First-principles data

HSE gives CdZn4S2Te3(11-20) (space group R3m) (slab thickness = 4.2 Å) a mean distance to the nearest neighbour of 2.414 Å, a distance between the film's outermost nuclei of 2.797 Å and a shortest distance between two atoms of 2.265 Å.

GGA-PBEsol gives a Se dopant on a P site (site 2 of 6) in Ga2B2P3Sb (space group P1) (substituted fraction x = 1/12) (remark: doubtful) a substitution energy of 0.97 eV.

HSE predicts that CaCoPdGe2(100) (space group I-4m2) (slab thickness = 6.1 Å) has a density of states within about 0.2 eV of the Fermi level of 0.386 states/eV per atom and a spin polarisation near the Fermi level of -2.80 %.

HSE predicts that Nb4GaC2P(11-20) (space group P-6m2) (slab thickness = 4.8 Å) has a work function of 3.82 eV.

r2SCAN+rVV10 predicts that NiCu2Al2(010) (space group Cm) (slab thickness = 5.3 Å) (remark: doubtful) has a density of states within about 0.2 eV of the Fermi level of 0.372 states/eV per atom.

HSE gives SrRhGe3(100) (space group I4mm) (slab thickness = 6.6 Å) a density of states within about 0.2 eV of the Fermi level of 0.359 states/eV per atom.

MS-B86bl predicts that TbCuSb2 (space group P4/nmm) (remark: doubtful: it includes the strain energy of another functional's geometry) has a formation energy of -0.67 eV per atom.

HSE predicts that a neutral Se vacancy (site 1 of 4) in KLaSiSe4 (space group P21) (28-atom supercell, elemental reference states) has a formation energy of 2.36 eV.

HLE17 predicts that the (100) surface of RbK2H2F (space group I4/mmm) (7.9 Å film) has an electron affinity of 1.03 eV.

HISS gives the (100) surface of V5Au (space group Cmmm) (8.7 Å film) a work function of 4.58 eV.

HSE predicts that the (10-10) surface of MgAu2Ga (space group P63/mmc) (11.4 Å film) (remark: doubtful: it includes the strain energy of another functional's geometry) has a surface energy of 1.29 J/m².

GGA-PBEsol gives CaScCu2Ge2(11-20) (space group P-3m1) (slab thickness = 4.2 Å) a density of states within about 0.2 eV of the Fermi level of 0.698 states/eV per atom.